Computed values

K₂NaSrCaY₃Mn₄O₁₆ (space group P1̄) by r²SCAN => shear modulus G 63 GPa, tensile modulus 161 GPa
Pd₂AuAl (space group P4/mmm) by r²SCAN => shear modulus G 50 GPa, tensile modulus 136 GPa
MgZnP4 (space group P21/c) by r²SCAN => E_f -0.41 eV/atom
LaAgPb₂ (space group P4/mmm) by r²SCAN => volume per atom 27.6 Å^3/atom
AlNbCl₈ (space group C2/m) by r2SCAN+rVV10 => bulk modulus B_0 11 GPa
vaterite LuBO3 (space group C2/c) by r²SCAN => stabilisation energy of the self-trapped hole relative to the delocalised hole 0.48 eV, depth of the hole polaron level 1.92 eV, depth of the self-trapped hole level on O 1.92 eV
Al₅Ge (021) (space group Cmmm) by r²SCAN => E_surf 0.83 J m⁻²
Lu₃Mg₂GaGe₂O₁₂ (space group P1) by HSE06 => calculated E_g (direct) 5.70 eV
Ta3Au2 (space group I4/mmm), (112) surface by r2SCAN+rVV10 => E_surf 2.50 J m⁻²
Mn₃MoN₄ (space group P4̄3m) by r²SCAN => calculated band gap E_g 0.58 eV
Ta₁₅V₂In₂ (space group P4/mmm) by r²SCAN (remark: the magnetic order is undecided) => largest atom-resolved magnetic moment 0.52 μB, μ_0M_s 0.00 T, absolute value of the spin polarization at E_F 0.00 %, energy advantage of parallel spin alignment over the best alternative arrangement -2 meV per magnetic atom
NiGe(BO3)2 (space group R-3) by r2SCAN+U => bulk modulus B_0 193 GPa